DFT results

Within rev-vdW-DF2//r²SCAN+rVV10, the reaction MoF6 → MoF5* + F* (dissociative adsorption) on unpassivated W(110) surface (periodic surface cell, 1.13 nm²) (remark: not checked against measurements; other bonds change too) is found to have a reaction energy (from the separated reactants to the product) of -5.08 eV. The reaction [C2H3O2]* + Hf(OiPr)4 → OiPr* + [C2H3O2]Hf(OiPr)3 (Hf(OiPr)4 = tetraisopropoxohafnium) at a full inhibitor layer of acetic acid (bound by AcOH + OH* → C2H3O2* + H2O; 3.4 per nm²) on OH-terminated amorphous SiO₂ (4.1 OH nm⁻²) (simulation cell cross-section 1.45 nm²) was studied in HSE06-D3(BJ)//r²SCAN+rVV10 (remark: not checked against measurements; one patch of a glass that a learned potential made; the slab has a lower form), where its reaction energy (from the separated reactants to the adsorbed products) equals -1.49 eV and its reaction energy (from the separated reactants to the separated products) equals -0.22 eV. Within rev-vdW-DF2, the reaction Ti(N(CH3)2)3(NH3)(Cp)* → Ti(N(CH3)2)2(NH3)(Cp)* + N(CH3)2* on N/Ti-terminated TiN(100) (remark: this method puts whole depositions too far uphill) is found to have a reaction energy (each species adsorbed separately) of -0.41 eV. Within rev-vdW-DF2, loss of one H atom from adsorbed AlH₂(CH₃) to the surface, forming AlH(CH₃)* and H*, on Al-terminated Al₃Ta(110) (remark: this method puts whole depositions too far uphill) is found to have a reaction energy (each species adsorbed separately) of 0.70 eV. Within r²SCAN+rVV10//rev-vdW-DF2, the reaction MoOCl2* → MoCl2* + O* on Mo(111) (remark: this method puts whole depositions too far uphill) is found to have a reaction energy (each species adsorbed separately) of 0.04 eV. Within r²SCAN+rVV10, the etch step *RuOF + *F → RuOF2(g) (the Ru is an adatom, and takes F from the terrace) on (0001) surface of ruthenium carrying 1.0 F per nm² on the terrace (1.01 nm^2 surface supercell) (remark: not checked against measurements; the open-shell product is less sure) is found to have a reaction energy (to the separated products) of 4.76 eV and a desorption energy of the gaseous product of 4.61 eV. The reaction [C6H6N]* + Mo(MeCp)(CO)2(NO) → [C6H6N]Mo(MeCp)(CO)(NO)* + CO (Mo(MeCp)(CO)2(NO) = dicarbonyl(methylcyclopentadienyl)(nitrosyl)molybdenum) at a full inhibitor layer of aniline (bound by aniline + OH* → C6H6N* + H2O; 4.5 per nm²), less one molecule per cell, on OH-terminated amorphous Al₂O₃ (7.2 OH nm⁻²) (simulation cell cross-section 1.11 nm²) was studied in ωB97M-V//r²SCAN+rVV10 (remark: not checked against measurements; one patch of a glass that a learned potential made; the slab has a lower form), where its reaction energy (from the separated reactants to the adsorbed products) equals -0.13 eV and its reaction energy (from the separated reactants to the separated products) equals -0.01 eV. Within PBE0-D3(BJ) on r²SCAN+rVV10 geometries, the reaction Si-H + HBr → Si-Br + H2 of one molecule with one Si-H bond in hydrogenated amorphous silicon carbonitride (a-SiCN:H, 39 at.% H, Si₃₆N₂₂C₂₈H₅₄ cell) (at one 1.5 Å Si–H bond selected for a low transition-state energy, attacked Si coordinated by 1 H, 1 N and 2 C, leaving H by 1 Si) (remark: the same calculation in r2SCAN+rVV10 missed its lab check on reaction energies; the glass is a bond-switching model) is found to have a reaction energy (from the free gas and the empty glass, with the by-product removed to the gas, negative if favourable) of -1.12 eV. the reaction Al(CH3CH(CH2)CH3)(EtCp)* → Al(EtCp)* + CH3CH(CH2)CH3* on Al/Co-terminated CoAl(110) was studied in rev-vdW-DF2 (remark: this method puts whole depositions too far uphill; the program warned about an electronic state), where its reaction energy (each species adsorbed separately) equals 0.22 eV. Within RPBE//rev-vdW-DF2, CH₃N(CH₃)CH₂CN(CH₃)CH₃* → CH₃N(CH₃)CCH₂* + N(CH₃)₂* on Al/Ni-terminated NiAl(110) (remark: not checked against measurements) is found to have a reaction energy (each species adsorbed separately) of -0.14 eV. The reaction C5H13O2Si* + H* → C3H8 + C2H6O2Si* at a full inhibitor layer of trimethoxy(propyl)silane (bound by Si(nPr)(OMe)3 + H* → SiC5H13O2* + CH4O; 2.3 per nm²) on hydroxylated monoclinic ZrO₂(-111) with 4.5 bridging OH nm⁻² (simulation cell cross-section 1.33 nm²) was studied in optB88-vdW//r²SCAN+rVV10 (remark: r2SCAN+rVV10 missed its lab check on layers' densities and losses; other bonds change too), where its reaction energy (to the separated products) equals 0.73 eV. Within optB88-vdW//rev-vdW-DF2, the reaction SiF* + H* → HF* + Si* on Si/Ti-terminated Ti5Si3(0001) (remark: not checked against measurements; the program warned about an electronic state) is found to have a reaction energy (each species adsorbed separately) of 2.19 eV. Within optB88-vdW//rev-vdW-DF2, the reaction Ir(CH3C(O)CC(CH3)O)(acac)2* → Ir(acac)2* + CH3C(O)CC(CH3)O* on Ir(211) (acac: acetylacetonate) (remark: this method puts whole depositions too far uphill) is found to have a reaction energy (each species adsorbed separately) of -1.93 eV. Within r²SCAN+rVV10//rev-vdW-DF2, SiCl₃N(CH₃)₂* → N(CH₃)₂* + SiCl₃* on TiSi₂(021) (C49, Si-term., a < c < b) (remark: not checked against measurements) is found to have a reaction energy (each species adsorbed separately) of -0.87 eV. the dissociation of Ta(NH₃)F* into Ta(NH₂)F* and H* on N-terminated ε-TaN(10-11) was studied in rev-vdW-DF2 (remark: this method puts whole depositions too far uphill), where its reaction energy (each species adsorbed separately) equals -1.56 eV. loss of one I atom from adsorbed SiHI₃ to the surface, forming SiHI₂* and I*, on Si-terminated Mo₃Si(110) was studied in optB88-vdW//rev-vdW-DF2 (remark: not checked against measurements), where its reaction energy (each species adsorbed separately) equals -0.43 eV.